Calculated properties

Calculations on RbRhIrSb2 (rubidium rhodium iridium antimonide) [#119] with r2SCAN+rVV10 yield a ρλ product along the least favorable axis of 90.1 ×10⁻¹⁶ Ω m².
Calculations on AuGeTe [#31] with r2SCAN+rVV10 yield a ρλ product along the least favorable axis of 109 ×10⁻¹⁶ Ω m².
With r2SCAN, we obtain for the Ni-Al compound Ni7Al3 [#12] a ρλ product along the least favorable axis of 22.9 ×10⁻¹⁶ Ω m².
With r2SCAN, we obtain for GdRu3B2 [P6/mmm] a ρλ product along the least favorable axis of 13.0 ×10⁻¹⁶ Ω m² and a current spin polarization of -8 %.
With r2SCAN, we obtain for Ba2MgZn4Si3 (barium magnesium zinc silicide) [#115] a ρλ product along the least favorable axis of 74.0 ×10⁻¹⁶ Ω m².
With r2SCAN, we obtain for the Sr-Zn-Al compound Sr2Zn5Al3 [#115] a ρλ product along the least favorable axis of 20.2 ×10⁻¹⁶ Ω m².
With r2SCAN, we obtain for the Pd-Ag-Au compound PdAgAu4 [#2] a ρλ product along the least favorable axis of 11.6 ×10⁻¹⁶ Ω m².
Calculations on the Ca-Zn-Al compound Ca3ZnAl [#63] with r2SCAN yield a ρλ product along the least favorable axis of 19.5 ×10⁻¹⁶ Ω m².